First-principles data

[r2SCAN meta-GGA] ZrN (space group Fm-3m), interstitial Pd (remark: not checked against measurements; it pushes an atom of N off its site): solution energy (against bulk Pd) = 8.16 eV
[r2SCAN meta-GGA] Ni₂Si (dinickel silicide) (space group Pnma), Naᵢ migration, b is the shortest and c the longest lattice vector: Bader charge of Na (at the transition state) = 0.73 e, magnetic moment of Na (at the transition state) = 0 μB, relaxation volume (at the transition state) = 26.7 Å³, shortest Na-Ni distance (at the transition state) = 2.22 Å, shortest Na-Si distance (at the transition state) = 2.41 Å
[LAK on r²SCAN geometries] amorphous InGaZnO_x (In/Ga/Zn molar ratio 2/3/1), O atom (bonded to 1 In and 2 Ga; to 2 In and 2 Ga without the defect; 3.28 Å from the defect) at an O vacancy holding one H (charge +1; as H on metal; the missing O was bonded to 1 In, 1 Ga and 2 Zn; nearest metals Zn at 1.9 Å, Zn at 2.0 Å, Ga at 2.1 Å, In at 2.4 Å and In at 3.3 Å) (remark: such values missed their lab check; a learned potential made the glass): quadrupole coupling C_Q of ¹⁷O = -2.73 MHz
[r²SCAN+rVV10] orthorhombic (Pca2_1) HfO₂(001) ferroelectric capacitor with Mo(110) electrodes at zero bias, 8 cation planes thick, bcc Mo strained to fit the film, abrupt single-domain model, polarization counted from cubic fluorite, with 1 O removed for each outermost cation at its top interface, polarized toward the top interface, at the interface that the polarization points toward (remark: not checked against measurements; the film reconstructed here): distance from the film's outermost cations to the electrode's first plane = 2.38 Å, buckling of the electrode's first plane = 0.28 Å, Bader charge of the nearer half of the electrode = -4.75 e/nm²
[HSE06 ΔSCF on r²SCAN+rVV10 geometries] hydroxylated α-Al₂O₃ (0001) facet with bridge-bonded OH at a surface concentration of 15.3/nm², V atom (in C6H14O3V; bonded to 3 O, and to O of the surface) of the adsorbed product of the step O-H* + VO(OiPr)3 → O-VO(OiPr)2* + iPrOH, adsorption density 0.73 nm⁻² (remark: its lab check passed, but had no case like this; its calibration, in a metal, may not carry over; the product may have lower forms; less sure, as electrons probably drifted into a level that the hole pulls down; less sure for a transition metal in a compound): core-level V 2p3/2 binding energy (from the vacuum level of the adsorbate-free surface, calibrated to one measured line) = 521.48 eV
[r2SCAN meta-GGA] non-crystalline In-Ga oxide of metal composition In:Ga = 3:1, O atom (bonded to 3 In; 3.17 Å from the defect) at an O vacancy holding one H (charge +1; as H on metal; the missing O was bonded to 3 In and 1 Ga; nearest metals In at 2.0 Å, In at 2.1 Å, Ga at 2.1 Å, In at 2.7 Å and Ga at 3.7 Å) (remark: such values missed their lab check; a learned potential made the glass): quadrupole coupling C_Q of ¹⁷O = 3.65 MHz, field-gradient asymmetry η = 0.57
[r²SCAN molecular dynamics] reconstructed OH-terminated amorphous InGaZnO₄ after addition of HCl at 6.9 per nm², recoil ejection of ZnCl2 from the surface, 2.843 eV of recoil energy imparted along the outward normal to the entire ZnCl₂ moiety, attached via 2 Zn–Cl bonds with its Zn lying 2.13 Å beneath the topmost atom, 1.16 nm² simulation cell, 0 K, single run (remark: may be off, as the trajectory didn't conserve energy well; a learned potential made the glass): magnetic moment within the ZnCl2's atomic spheres (at 343.3 fs) = 0.00 μB
[r²SCAN+rVV10] Pb adatom on free-standing 1L 1H-MoSe₂ with one top-face Se atom exchanged for O, adsorption geometry, approach from the underside: Bader charge of Pb = 0.26 e, Hirshfeld moment of Pb = 1.40 μB, net spin moment = 2 μB, shortest Pb-Se distance = 2.73 Å